We ran r2SCAN on LaS4Sc2 [Cmcm] and found that its principal EFG component Vzz at the La site is 11.8 ×10²¹ V/m², its ηQ(La) is 0.72, its La quadrupolar coupling magnitude is 58.8 MHz, its highest La NQR frequency is 11.9 MHz, its principal EFG component Vzz at the Sc site is -0.87 ×10²¹ V/m² and its ηQ(Sc) is 0.15.
When ScNiGa [Pnma] is calculated with r2SCAN, the principal EFG component Vzz at the Sc site is -1.35 ×10²¹ V/m², the ηQ(Sc) is 0.96, the Sc quadrupolar coupling magnitude is 7.19 MHz, the highest Sc NQR frequency is 1.39 MHz, the principal EFG component Vzz at the Ni site is 4.68 ×10²¹ V/m² and the ηQ(Ni) is 0.66.
We ran r2SCAN on spinel AgIn5S8 and found that its principal EFG component Vzz at the Ag site is 0.00 ×10²¹ V/m².
When Ba6Sr8Ca [R-3] is calculated with r2SCAN, the principal EFG component Vzz at the Ba site is 3.21 ×10²¹ V/m², the ηQ(Ba) is 0.58, the Ba quadrupolar coupling magnitude is 18.3 MHz, the highest Ba NQR frequency is 9.66 MHz, the principal EFG component Vzz at the Ca site is -0.27 ×10²¹ V/m² and the ηQ(Ca) is 0.00.
When Sr3AsN [Imma] is calculated with r2SCAN+rVV10, the principal EFG component Vzz at the As site is -1.60 ×10²¹ V/m², the ηQ(As) is 0.48, the As quadrupolar coupling magnitude is 12.0 MHz, the highest As NQR frequency is 6.23 MHz, the principal EFG component Vzz at the N site is -0.33 ×10²¹ V/m² and the ηQ(N) is 0.63.
We ran r2SCAN+rVV10 on ordered Sr0.25Ca0.75Te [Cmmm] and found that its principal EFG component Vzz at the Sr site is -0.20 ×10²¹ V/m², its ηQ(Sr) is 0.84, its Sr quadrupolar coupling magnitude is 1.48 MHz and its highest Sr NQR frequency is 0.233 MHz.
When Cu2LuNaP2 [P-3m1] is calculated with r2SCAN, the principal EFG component Vzz at the Na site is -0.37 ×10²¹ V/m², the ηQ(Na) is 0.00, the Na quadrupolar coupling magnitude is 0.931 MHz, the highest Na NQR frequency is 0.465 MHz, the principal EFG component Vzz at the Lu site is 0.54 ×10²¹ V/m² and the ηQ(Lu) is 0.00.
When C2GeMo4Zn [P-6m2] is calculated with r2SCAN, the principal EFG component Vzz at the Zn site is -6.30 ×10²¹ V/m², the ηQ(Zn) is 0.00, the Zn quadrupolar coupling magnitude is 18.6 MHz, the highest Zn NQR frequency is 5.58 MHz, the principal EFG component Vzz at the Ge site is -13.8 ×10²¹ V/m² and the ηQ(Ge) is 0.00.
We ran r2SCAN+U on MgZnMnF6 [P-31c] and found that its principal EFG component Vzz at the Mg site is 0.41 ×10²¹ V/m², its ηQ(Mg) is 0.00, its Mg quadrupolar coupling magnitude is 1.96 MHz, its highest Mg NQR frequency is 0.589 MHz, its principal EFG component Vzz at the Zn site is 1.58 ×10²¹ V/m² and its ηQ(Zn) is 0.00.
When CaLaAsS [R3m] is calculated with r2SCAN+rVV10, the principal EFG component Vzz at the Ca site is 0.25 ×10²¹ V/m², the ηQ(Ca) is 0.00, the Ca quadrupolar coupling magnitude is 0.247 MHz, the highest Ca NQR frequency is 0.053 MHz, the principal EFG component Vzz at the La site is 2.10 ×10²¹ V/m² and the ηQ(La) is 0.00.
We ran r2SCAN on AlCuLu [P-62m] and found that its principal EFG component Vzz at the Lu site is -7.35 ×10²¹ V/m², its ηQ(Lu) is 0.54, its Lu quadrupolar coupling magnitude is 620 MHz, its highest Lu NQR frequency is 129 MHz, its principal EFG component Vzz at the Al site is 0.53 ×10²¹ V/m² and its ηQ(Al) is 0.06.
We ran r2SCAN+rVV10 on Ag2CsHfRbSe4 [P2] and found that its principal EFG component Vzz at the Cs site is -2.52 ×10²¹ V/m², its ηQ(Cs) is 0.68, its Cs quadrupolar coupling magnitude is 0.209 MHz, its highest Cs NQR frequency is 0.043 MHz, its principal EFG component Vzz at the Rb site is -2.39 ×10²¹ V/m² and its ηQ(Rb) is 0.70.